| compound | space group | case | method | result |
|---|---|---|---|---|
| hexagonal MoP | P-6m2, hexagonal | point defect Pd(P) | r2SCAN | Bader charge of Pd -0.62 e; magnetic moment of Pd 0 μB; relaxation volume 5.4 Å³; shortest Pd-Mo distance 2.57 Å; shortest Pd-P distance 3.08 Å |
| hexagonal Ti3SiC2 | P6_3/mmc, hexagonal | point defect Pd(Si) | r2SCAN | Bader charge of Pd -1.15 e; magnetic moment of Pd 0 μB; relaxation volume 6.2 Å³; shortest Pd-Ti distance 2.77 Å; shortest Pd-Si distance 2.79 Å |
| hexagonal Ta5N6 | P6_3/mcm, hexagonal | point defect Pd(i) | r2SCAN | Bader charge of Pd 0.24 e; magnetic moment of Pd 0 μB; relaxation volume 10.7 Å³; shortest Pd-N distance 2.02 Å |